Simulation summary

## the aqueous cleavage of the Si-O bond of Si(CH3)2(OH)-OSiH3 (a cluster model of a low-k organosilicate) by H3PO4, 3 further explicit waters, etchant at 1 mol/L, an alternative to the lowest path found, associative path
ωB97M-V/SMD//B3LYP-D4 results
remark: this method missed its lab check
Gibbs free energy of activation ΔG‡ at 25 °C for the greatest climb from the reactants or any previously reached minimum: 108.1 kJ/mol